Simulation summary

Crystal	Case	Functional	Remark	Result
(0001)-oriented β-Si₃N₄ with surface concentrations of 6.0 × 10¹⁴ NH₂/cm² and 6.0 × 10¹⁴ NH/cm²	surface N atom (bonded to 3 H and Si; donating an H bond to Cl, donating an H bond to N; level with the adsorbate-free surface's top heavy atom) beside intact adsorbed TaCl5, coverage 0.67 per nm²	r2SCAN ΔSCF on r2SCAN+rVV10 geometries	its lab check passed, but had no case like this; a bond of the surface opens	core-level N 1s binding energy (from the vacuum level of the adsorbate-free surface, calibrated to one measured line) 404.42 eV; core-level N 1s binding-energy shift (relative to the substrate's own line) 4.00 eV; initial-state part of the N 1s shift (relative to the substrate's own line) 3.03 eV; final-state (screening) part of the N 1s shift (relative to the substrate's own line) 0.97 eV
(101) face of alpha-cristobalite SiO₂ carrying 4.9 hydroxyls per square nanometre as single silanols	N atom (in C16H41HfN4; bonded to H, 2 C and Hf; donating an H bond to O) of reacted Hf(NEt2)4 (turned into C16H41HfN4 (with H from the slab, on O)), coverage 0.61 per nm²	r2SCAN ΔSCF on r2SCAN+rVV10 geometries	its lab check passed, but had no case like this; other products may be lower	core-level N 1s binding energy (from the vacuum level of the adsorbate-free surface, calibrated to one measured line) 404.75 eV